Simulation summary

crystal & symmetry & system & functional & remark & result \\
\hline
α-quartz SiO2 & P3221 & F on O's site next to a vacancy of Si & DFT (r2SCAN) & F_O–v_Si(-3) may not be converged & transition level above valence band (-2/-3) 4.04 eV \\
TlH$_{2}$SI & Pmma & - & r²SCAN+rVV10 & - & theoretical least direct gap with spin-orbit coupling 2.28 eV \\
wurtzite ZnO & P63mc & Ga on Zn's site next to Si on Zn's site & hybrid DFT (HSE06) & shallow levels aren't counted & only stable charge 3 e \\
Tl4Nb2S11 & P-1 & (110) surface, ending in TlS3 over Tl & r²SCAN+rVV10 & - & tensile surface stress averaged over directions 0.1 N/m \\
Ti2InN & P63/mmc & N migration by the interstitial mechanism, path: the easiest & r²SCAN on a learned potential's paths & - & migration barrier 1.13 eV \\
Ag$_{2}$NiRhF$_{8}$(001) slab & P2/m & outermost layer a half-occupied layer of Ag, subsurface 2 F & DFT (r2SCAN) & - & tensile surface stress averaged over directions -0.1 N/m \\
RbHoSe$_{2}$(10$\bar{1}$1) slab & R$\bar{3}$m & outermost layer a half-occupied layer of Rb, subsurface Se, from the bulk band edges & r²SCAN+rVV10 & 4f levels left out & ionization energy 4.4 eV \\
Na$_{3}$SbO$_{3}$ & I$\bar{4}$3m & Sb$_\text{Na}$, in the growth that favours it most & r²SCAN with HSE06 band edges & - & formation energy with Fermi level at valence band top (charge -2) 9.07 eV \\
pentavanadium octasulfide(100) slab & C2/m & outermost layer S, subsurface S and 3 V, from the bulk band edges & DFT (r2SCAN) & - & ionization energy 4.9 eV \\
La$_{2}$SnS$_{5}$ & Pbam & V$_\text{La}$ & hybrid DFT (HSE06) & - & transition level above valence band (+1/-1) 0.32 eV; transition level below conduction band (+1/-1) 0.27 eV \\
Zr$_{3}$GeO$_{8}$ & I$\bar{4}$2m & Nb$_\text{Zr}$, site 2a at 0 0 0 & hybrid DFT (HSE06) & - & transition level above valence band (+1/0) 3.17 eV; transition level below conduction band (+1/0) 2.55 eV; transition level above valence band (0/-1) 4.80 eV; transition level below conduction band (0/-1) 0.92 eV \\
9R-cesium nickel trifluoride(01$\bar{1}$2) slab & - & outermost layer a half-occupied layer of F, subsurface Cs & r²SCAN+U & - & surface energy 0.5 J/m² \\
RuSn2 & I4/mcm & (110) surface, ending in half a plane of Sn over Sn & DFT (r2SCAN) & - & outer atoms move out from slab middle (Sn) -0.14 Å \\
Cu$_{6}$NbVTe$_{8}$ & P$\bar{4}$2m & Mg$_\text{Cu}$, site 2f at 0.5 0 0.5 & r²SCAN+rVV10 with HSE06 band edges & - & zero phonon line (hole capture at charge -1) 0.85 eV; relaxation energy (hole capture at charge -1) 0.05 eV; emission peak if radiative (hole capture at charge -1) 0.80 eV; emission width at 300 K (hole capture at charge -1) 0.12 eV \\
stillwellite-type BaBAsO$_{5}$ & - & neutral V$_\text{As}$, As-rich & DFT (r2SCAN) & - & unrelaxed formation energy 12.38 eV; change of net moment 1 μB \\
lutetium orthoniobate & P2/c & Nb$_\text{Lu}$ & r²SCAN with HSE06 band edges & - & zero phonon line (hole capture at charge +1) 3.05 eV; relaxation energy (hole capture at charge +1) 0.69 eV; mean phonon energy (hole capture at charge +1) 80 meV; lower bound on the Huang Rhys factor (hole capture at charge +1) 8.7; classical barrier to nonradiative capture (hole capture at charge +1) 2.01 eV; emission peak if radiative (hole capture at charge +1) 2.36 eV \\